First-principles data

At the a collision-limit estimate on ωB97M-V//PBE0-D3(BJ) level, the gas-phase reaction SiCl3(NHtBu) → SiCl3 + NHtBu (remark: not checked against measurements) shows a log10 of an upper bound on the high-pressure rate constant in s⁻¹ (200 °C) of -28.8, a log10 of an upper bound on the high-pressure rate constant in s⁻¹ (300 °C) of -20.3 and a log10 of an upper bound on the high-pressure rate constant in s⁻¹ (400 °C) of -14.3. At the a collision-limit estimate on ωB97M(2)//PBE0-D3(BJ) level, the gas-phase reaction InCl2(O2CH) → InCl2 + O2CH (remark: not checked against measurements) shows a log10 of an upper bound on the high-pressure rate constant in s⁻¹ (200 °C) of -25.0, a log10 of an upper bound on the high-pressure rate constant in s⁻¹ (300 °C) of -17.2 and a log10 of an upper bound on the high-pressure rate constant in s⁻¹ (400 °C) of -11.7. According to a collision-limit estimate on CCSD(T)//PBE0-D3(BJ), the gas-phase reaction RhCp(chd) → Rh(chd) + Cp (chd: 1,3-cyclohexadiene) (remark: not checked against measurements; a structure keeps a stray imaginary mode) has a log10 of an upper bound on the high-pressure rate constant in s⁻¹ (200 °C) of -31.3, a log10 of an upper bound on the high-pressure rate constant in s⁻¹ (300 °C) of -22.2 and a log10 of an upper bound on the high-pressure rate constant in s⁻¹ (400 °C) of -15.8. According to a collision-limit estimate on PBE0-D3(BJ), the gas-phase reaction GaBr3(NHMe2) → GaBr3 + HNMe2 (remark: not checked against measurements) has a log10 of an upper bound on the high-pressure rate constant in s⁻¹ (200 °C) of 2.5, a log10 of an upper bound on the high-pressure rate constant in s⁻¹ (300 °C) of 5.3 and a log10 of an upper bound on the high-pressure rate constant in s⁻¹ (400 °C) of 7.3. At the a collision-limit estimate on PBE0-D3(BJ) level, the gas-phase reaction HfMe(OMe)3 → HfMe(OMe)2 + OMe (remark: not checked against measurements) shows a log10 of an upper bound on the high-pressure rate constant in s⁻¹ (200 °C) of -34.2, a log10 of an upper bound on the high-pressure rate constant in s⁻¹ (300 °C) of -24.8 and a log10 of an upper bound on the high-pressure rate constant in s⁻¹ (400 °C) of -18.1. At the a collision-limit estimate on ωB97M(2)//PBE0-D3(BJ) level, the gas-phase reaction [Ti(OH)4]2 → 2 Ti(OH)4 (remark: not checked against measurements) shows a log10 of an upper bound on the high-pressure rate constant in s⁻¹ (200 °C) of 9.4, a log10 of an upper bound on the high-pressure rate constant in s⁻¹ (300 °C) of 11.2 and a log10 of an upper bound on the high-pressure rate constant in s⁻¹ (400 °C) of 12.5. At the a collision-limit estimate on PBE0-D3(BJ) level, the gas-phase reaction As(SiMe3)3 → As(SiMe3)2 + SiMe3 (remark: not checked against measurements) shows a log10 of an upper bound on the high-pressure rate constant in s⁻¹ (200 °C) of -12.2, a log10 of an upper bound on the high-pressure rate constant in s⁻¹ (300 °C) of -6.5 and a log10 of an upper bound on the high-pressure rate constant in s⁻¹ (400 °C) of -2.5. At the a collision-limit estimate on r2SCAN-D4//PBE0-D3(BJ) level, the gas-phase reaction SnCl3(hmds) → SnCl3 + hmds (hmds: bis(trimethylsilyl)amido) (remark: not checked against measurements) shows a log10 of an upper bound on the high-pressure rate constant in s⁻¹ (200 °C) of -11.4, a log10 of an upper bound on the high-pressure rate constant in s⁻¹ (300 °C) of -5.7 and a log10 of an upper bound on the high-pressure rate constant in s⁻¹ (400 °C) of -1.7. At the a collision-limit estimate on r2SCAN-D4//PBE0-D3(BJ) level, the gas-phase reaction Hf(CF3)(NMe2)3 → Hf(NMe2)3 + CF3 (remark: not checked against measurements) shows a log10 of an upper bound on the high-pressure rate constant in s⁻¹ (200 °C) of -17.4, a log10 of an upper bound on the high-pressure rate constant in s⁻¹ (300 °C) of -11.0 and a log10 of an upper bound on the high-pressure rate constant in s⁻¹ (400 °C) of -6.5. According to a collision-limit estimate on r2SCAN-D4//PBE0-D3(BJ), the gas-phase reaction Ti(C5Me5)(OtBu)3 → Ti(C5Me5)(OtBu)2 + OtBu (remark: not checked against measurements) has a log10 of an upper bound on the high-pressure rate constant in s⁻¹ (200 °C) of -19.1, a log10 of an upper bound on the high-pressure rate constant in s⁻¹ (300 °C) of -12.1 and a log10 of an upper bound on the high-pressure rate constant in s⁻¹ (400 °C) of -7.2. According to a collision-limit estimate on ωB97M(2)//PBE0-D3(BJ), the gas-phase reaction Si(NMe2)3(OH) → Si(NMe2)2(OH) + NMe2 (remark: not checked against measurements) has a log10 of an upper bound on the high-pressure rate constant in s⁻¹ (200 °C) of -26.2, a log10 of an upper bound on the high-pressure rate constant in s⁻¹ (300 °C) of -18.1 and a log10 of an upper bound on the high-pressure rate constant in s⁻¹ (400 °C) of -12.4. According to a collision-limit estimate on r2SCAN-D4//PBE0-D3(BJ), the gas-phase reaction Zr(NMe2)3(SH) → Zr(NMe2)3 + SH (remark: not checked against measurements) has a log10 of an upper bound on the high-pressure rate constant in s⁻¹ (200 °C) of -26.2, a log10 of an upper bound on the high-pressure rate constant in s⁻¹ (300 °C) of -18.6 and a log10 of an upper bound on the high-pressure rate constant in s⁻¹ (400 °C) of -13.3. According to a collision-limit estimate on r2SCAN-D4//PBE0-D3(BJ), the gas-phase reaction Pt(CO)3(PMe3) → Pt(CO)3 + PMe3 (remark: not checked against measurements) has a log10 of an upper bound on the high-pressure rate constant in s⁻¹ (200 °C) of 5.1, a log10 of an upper bound on the high-pressure rate constant in s⁻¹ (300 °C) of 7.5 and a log10 of an upper bound on the high-pressure rate constant in s⁻¹ (400 °C) of 9.2. According to a collision-limit estimate on ωB97M-V//PBE0-D3(BJ), the gas-phase reaction W(C2H4)(CO)5 → W(C2H4)(CO)4 + CO (remark: not checked against measurements) has a log10 of an upper bound on the high-pressure rate constant in s⁻¹ (200 °C) of 1.7, a log10 of an upper bound on the high-pressure rate constant in s⁻¹ (300 °C) of 4.5 and a log10 of an upper bound on the high-pressure rate constant in s⁻¹ (400 °C) of 6.6. According to a collision-limit estimate on r2SCAN-D4//PBE0-D3(BJ), the gas-phase reaction Sb(SiMe3)Cl2 → SbCl2 + SiMe3 (remark: not checked against measurements) has a log10 of an upper bound on the high-pressure rate constant in s⁻¹ (200 °C) of -6.2, a log10 of an upper bound on the high-pressure rate constant in s⁻¹ (300 °C) of -1.7 and a log10 of an upper bound on the high-pressure rate constant in s⁻¹ (400 °C) of 1.3. According to a collision-limit estimate on ωB97M(2)//PBE0-D3(BJ), the gas-phase reaction TiCl3(NMe2) → TiCl2(NMe2) + Cl (remark: not checked against measurements) has a log10 of an upper bound on the high-pressure rate constant in s⁻¹ (200 °C) of -28.1, a log10 of an upper bound on the high-pressure rate constant in s⁻¹ (300 °C) of -20.3 and a log10 of an upper bound on the high-pressure rate constant in s⁻¹ (400 °C) of -14.8. According to a collision-limit estimate on ωB97M(2)//PBE0-D3(BJ), the gas-phase reaction In(NMe2)(OH)2 → In(NMe2)(OH) + OH (remark: not checked against measurements) has a log10 of an upper bound on the high-pressure rate constant in s⁻¹ (200 °C) of -21.4, a log10 of an upper bound on the high-pressure rate constant in s⁻¹ (300 °C) of -14.4 and a log10 of an upper bound on the high-pressure rate constant in s⁻¹ (400 °C) of -9.6. According to a collision-limit estimate on ωB97M(2)//PBE0-D3(BJ), the gas-phase reaction SnH3(NiPr2) → SnH3 + NiPr2 (remark: not checked against measurements) has a log10 of an upper bound on the high-pressure rate constant in s⁻¹ (200 °C) of -8.9, a log10 of an upper bound on the high-pressure rate constant in s⁻¹ (300 °C) of -4.0 and a log10 of an upper bound on the high-pressure rate constant in s⁻¹ (400 °C) of -0.7. According to a collision-limit estimate on PBE0-D3(BJ), the gas-phase reaction ReO3(NEt2) → ReO3 + NEt2 (remark: not checked against measurements) has a log10 of an upper bound on the high-pressure rate constant in s⁻¹ (200 °C) of -19.2, a log10 of an upper bound on the high-pressure rate constant in s⁻¹ (300 °C) of -12.4 and a log10 of an upper bound on the high-pressure rate constant in s⁻¹ (400 °C) of -7.7. According to a collision-limit estimate on ωB97M(2)//PBE0-D3(BJ), the gas-phase reaction SiH3(SMe) → SiH3 + SMe (remark: not checked against measurements) has a log10 of an upper bound on the high-pressure rate constant in s⁻¹ (200 °C) of -21.0, a log10 of an upper bound on the high-pressure rate constant in s⁻¹ (300 °C) of -14.3 and a log10 of an upper bound on the high-pressure rate constant in s⁻¹ (400 °C) of -9.5. According to a collision-limit estimate on ωB97M(2)//PBE0-D3(BJ), the gas-phase reaction GaCl2Br → GaClBr + Cl (remark: not checked against measurements) has a log10 of an upper bound on the high-pressure rate constant in s⁻¹ (200 °C) of -27.0, a log10 of an upper bound on the high-pressure rate constant in s⁻¹ (300 °C) of -19.3 and a log10 of an upper bound on the high-pressure rate constant in s⁻¹ (400 °C) of -13.9. At the a collision-limit estimate on PBE0-D3(BJ) level, the gas-phase reaction Ti(MeCp)(OtBu)3 → Ti(MeCp)(OtBu)2 + OtBu (remark: not checked against measurements) shows a log10 of an upper bound on the high-pressure rate constant in s⁻¹ (200 °C) of -16.8, a log10 of an upper bound on the high-pressure rate constant in s⁻¹ (300 °C) of -10.1 and a log10 of an upper bound on the high-pressure rate constant in s⁻¹ (400 °C) of -5.5. According to a collision-limit estimate on ωB97M-V//PBE0-D3(BJ), the gas-phase reaction [Pb(NEtMe)2]2 → 2 Pb(NEtMe)2 (remark: not checked against measurements) has a log10 of an upper bound on the high-pressure rate constant in s⁻¹ (200 °C) of 4.4, a log10 of an upper bound on the high-pressure rate constant in s⁻¹ (300 °C) of 7.1 and a log10 of an upper bound on the high-pressure rate constant in s⁻¹ (400 °C) of 9.0. At the a collision-limit estimate on ωB97M-V//PBE0-D3(BJ) level, the gas-phase reaction Pt(CO)3(PMe3) → Pt(CO)2(PMe3) + CO (remark: not checked against measurements; at the collision or kT/h limit) shows a log10 of an upper bound on the high-pressure rate constant in s⁻¹ (300 °C) of 13.1 and a log10 of an upper bound on the high-pressure rate constant in s⁻¹ (400 °C) of 13.1. At the a collision-limit estimate on r2SCAN-D4//PBE0-D3(BJ) level, the gas-phase reaction Ir(Me-amd)(CO)2 → Ir(CO)2 + Me-amd (Me-amd: N,N'-dimethylacetamidinato) (remark: not checked against measurements; spin-orbit coupling is treated only roughly) shows a log10 of an upper bound on the high-pressure rate constant in s⁻¹ (200 °C) of -26.1, a log10 of an upper bound on the high-pressure rate constant in s⁻¹ (300 °C) of -18.2 and a log10 of an upper bound on the high-pressure rate constant in s⁻¹ (400 °C) of -12.6. According to a collision-limit estimate on r2SCAN-D4//PBE0-D3(BJ), the gas-phase reaction SeMe(hmds) → SeMe + hmds (hmds: bis(trimethylsilyl)amido) (remark: not checked against measurements) has a log10 of an upper bound on the high-pressure rate constant in s⁻¹ (200 °C) of -6.1, a log10 of an upper bound on the high-pressure rate constant in s⁻¹ (300 °C) of -1.6 and a log10 of an upper bound on the high-pressure rate constant in s⁻¹ (400 °C) of 1.5. According to a collision-limit estimate on PBE0-D3(BJ), the gas-phase reaction InCl3(OH2) → InCl3 + H2O (remark: not checked against measurements) has a log10 of an upper bound on the high-pressure rate constant in s⁻¹ (200 °C) of 8.1, a log10 of an upper bound on the high-pressure rate constant in s⁻¹ (300 °C) of 9.5 and a log10 of an upper bound on the high-pressure rate constant in s⁻¹ (400 °C) of 10.5. According to a collision-limit estimate on r2SCAN-D4//PBE0-D3(BJ), the gas-phase reaction Zr(OMe)4(OH2) → Zr(OMe)4 + H2O (remark: not checked against measurements) has a log10 of an upper bound on the high-pressure rate constant in s⁻¹ (200 °C) of 11.9, a log10 of an upper bound on the high-pressure rate constant in s⁻¹ (300 °C) of 12.6 and a log10 of an upper bound on the high-pressure rate constant in s⁻¹ (400 °C) of 13.1. According to a collision-limit estimate on PBE0-D3(BJ), the gas-phase reaction WF2(OH)4 → WF2(OH)3 + OH (remark: not checked against measurements) has a log10 of an upper bound on the high-pressure rate constant in s⁻¹ (200 °C) of -19.8, a log10 of an upper bound on the high-pressure rate constant in s⁻¹ (300 °C) of -13.2 and a log10 of an upper bound on the high-pressure rate constant in s⁻¹ (400 °C) of -8.6. According to a collision-limit estimate on r2SCAN-D4//PBE0-D3(BJ), the gas-phase reaction TaMe → Ta + Me (remark: not checked against measurements; spin-orbit coupling is treated only roughly) has a log10 of an upper bound on the high-pressure rate constant in s⁻¹ (200 °C) of -8.9, a log10 of an upper bound on the high-pressure rate constant in s⁻¹ (300 °C) of -4.6 and a log10 of an upper bound on the high-pressure rate constant in s⁻¹ (400 °C) of -1.7. According to a collision-limit estimate on ωB97M(2)//PBE0-D3(BJ), the gas-phase reaction B(SiH3)Cl2 → B(SiH3)Cl + Cl (remark: not checked against measurements) has a log10 of an upper bound on the high-pressure rate constant in s⁻¹ (200 °C) of -38.1, a log10 of an upper bound on the high-pressure rate constant in s⁻¹ (300 °C) of -28.5 and a log10 of an upper bound on the high-pressure rate constant in s⁻¹ (400 °C) of -21.9. At the a collision-limit estimate on CCSD(T)//PBE0-D3(BJ) level, the gas-phase reaction BCl2(Me-amd) → BCl2 + Me-amd (Me-amd: N,N'-dimethylacetamidinato) (remark: not checked against measurements; the program warned about an electronic state) shows a log10 of an upper bound on the high-pressure rate constant in s⁻¹ (200 °C) of -39.2, a log10 of an upper bound on the high-pressure rate constant in s⁻¹ (300 °C) of -28.9 and a log10 of an upper bound on the high-pressure rate constant in s⁻¹ (400 °C) of -21.7.